Simulation summary

With MACE-MPA-0+D3(BJ) (machine-learned potential), we obtain for orthorhombic ZrLaNO2 in Imma (remark: without LO-TO splitting) a highest Γ-point phonon frequency of 753 cm-1.

Calculations on SnSb2Te4 in R-3m (+1.5% uniaxial strain along [1-100]) with evGW0@r²SCAN (remark: doubtful) yield a calculated bandgap energy of 0.36 eV.

With HSE06, we obtain for orthorhombic MgLi2Br4 in Cmmm (+1.6% uniaxial strain along [010]) a volume of 24.0 Å3/atom.

Calculations on TaPt2S3Se3 in Cm with HSE06 yield a calculated bandgap energy of 0.00 eV.

With SevenNet-l3i5 (machine-learned potential), we obtain for trigonal CuLiNaF6 in P-31c a volume of 12.4 Å3/atom.

Calculations on triclinic C7H5NS5 in P-1 with r²SCAN+D4 yield a volume of 13.8 Å3/atom.

Calculations on rhombohedral GaB4N3P2 in R3m with revTPSS (remark: doubtful: the gap is so narrow that the bands may be inverted) yield an electron band mass of 0.42 mₑ.

Calculations on tetragonal Zn2CoY3 in P4/mmm with r2SCAN yield a volume of 21.6 Å3/atom.

Calculations on orthorhombic ZnHgBeS3 in Imm2 with LDA (remark: doubtful: it includes the strain energy of another functional's geometry) yield an E_form of -0.71 eV atom⁻¹.

With PET-OMat-S (machine-learned potential), we obtain for P2-CoNaO2 in P6_3/mmc a Hill shear modulus of 80.08 GPa, a Young's modulus (Voigt–Reuss–Hill average) of 200.6 GPa, a stiffness matrix element C11 of 297.6 GPa, a stiffness matrix element C12 of 81.78 GPa, a stiffness matrix element C13 of 62.52 GPa and a stiffness matrix element C33 of 222.0 GPa.

With vdW-DF, we obtain for trigonal ZnLiNaO2 in P3m1 (-2.4% uniaxial strain along [0001]) an electron band mass of 0.28 mₑ.

With TM, we obtain for B2 GaRu in Pm-3m (-1.5% biaxial strain in the (001) plane) a density of states within about 0.2 eV of the Fermi energy of 0.849 states/eV per atom, an average electron speed at the Fermi level of 4.978 10⁵ m/s, a strain-induced change in total energy of 6.616 meV per atom and a mean biaxial stress (tension positive) of -4.988 GPa.

With r2SCAN, we obtain for hexagonal InFeLa3S7 in P6_3 (remark: not the ground state) a magnetic moment of 0.33 μB per atom.

With PBEsol, we obtain for tetragonal Al8Ir in I4/mmm (-2.25% biaxial strain in the (110) plane, other dimensions held) a density of states within about 0.2 eV of the Fermi energy of 0.428 states/eV per atom, a strain-induced change in total energy of 13.28 meV per atom and a mean biaxial stress (tension positive) of -6.679 GPa.

Calculations on orthorhombic InCuTe2 in Pmn2_1 with PBEsol yield an E_form of -0.18 eV atom⁻¹. Experimentally, InCuTe2 (I-42d) has a formation enthalpy of -107.1 kJ/mol.

Calculations on CaGa4O7 in C2/c (+1.6% uniaxial strain along [100]) with MACE-MPA-0 (machine-learned potential) yield a strain-induced change in total energy of 0.985 meV per atom and an applied uniaxial stress (σ > 0 for tension) of 1.422 GPa.

Calculations on Heusler GaMnCo2 with AM05 yield a volume of 11.1 Å3/atom.

With PET-OMAD-S (machine-learned potential), we obtain for cubic AuSb2 in Fm-3m (remark: without LO-TO splitting) a highest Γ-point phonon frequency of 103 cm-1.

With r2SCAN, we obtain for monoclinic Ag2P2S7 in C2/m a density of states within about 0.4 eV of the Fermi energy of 0.509 states/eV per atom.

Calculations on MnFe3Te4 in P-42m with HSE06 (remark: doubtful) yield a calculated bandgap energy of 1.92 eV.

With LDA, we obtain for beta-Li3N an electron band mass of 0.32 mₑ.

With PBEsol, we obtain for tetragonal FeLaO3 in P4/mbm a magnetic moment of 0.58 μB per atom. Measurements on FeLaO3 (orthorhombic perovskite, Pnma) find a saturation moment per atom of 0.0088 μB (single crystal, in a saturating field, weak ferromagnetic moment of canted antiferromagnet, bulk).

With r²SCAN+SOC, we obtain for cubic InCo in Pm-3m a magnetic moment of 0.39 μB per atom.

Calculations on URuGa5 in P4/mmm (+2.4% uniaxial strain along [001]) with r2SCAN yield a density of states within about 0.4 eV of the Fermi energy of 0.502 states/eV per atom and a maximum site-projected spin moment of 2.260 Bohr magnetons.

Calculations on rhombohedral PbMg5SSe5 in R3 with PBEsol yield a reciprocal of the direction-averaged inverse hole effective mass of 1.221 mₑ.

Calculations on tetragonal Co8WMoTa2 in P-4m2 with r2SCAN yield a density of states within about 0.4 eV of the Fermi energy of 1.520 states/eV per atom.

Calculations on PtMn in P4/mmm (+1.5% uniaxial strain along [100]) with r2SCAN yield a magnetic moment of 0.00 μB per atom.

With HISS, we obtain for rhombohedral TiCaH4 in R-3m (on the lattice of SrTiH4) a stiffness matrix element C33 of 128.9 GPa, a stiffness matrix element C44 of 55.64 GPa, a Poisson's ratio (Hill) of 0.141, a vL (polycrystal) of 6.966 km s⁻¹, a speed of sound (shear waves, polycrystal) of 4.505 km s⁻¹ and a θD from the mean sound velocity of 672.6 K.

Calculations on tetragonal In3Y6O2 in I4/mmm with PBEsol yield a K0 of 72 GPa.

With PET-OMat-S (machine-learned potential), we obtain for trigonal Sn3Ge2Si7 in P3m1 a Hill shear modulus of 40.72 GPa, a Young's modulus (Voigt–Reuss–Hill average) of 100.5 GPa, a stiffness matrix element C11 of 121.3 GPa, a stiffness matrix element C12 of 35.75 GPa, a stiffness matrix element C13 of 30.26 GPa and a stiffness matrix element C33 of 131.4 GPa.

Calculations on Hf2Zn3Al3 in Pmmm with r2SCAN yield a volume of 16.2 Å3/atom.

With N12, we obtain for rhombohedral Ni4GeS4Se in R3m an E_form of -0.15 eV atom⁻¹.